Calculated properties

the reaction C2H4* + O* → CH2CH* + OH* on Ru(10-11) was studied in RPBE//rev-vdW-DF2 (remark: not checked against measurements), where its surface reaction energy ΔE, each adsorbate in its own cell equals 0.36 eV.

the reaction CCHCHC(O)CHC* → CCHC(O)CHCC* + H* on Mo(110) was studied in optB88-vdW//rev-vdW-DF2 (remark: not checked against measurements), where its surface reaction energy ΔE, each adsorbate in its own cell equals -0.01 eV.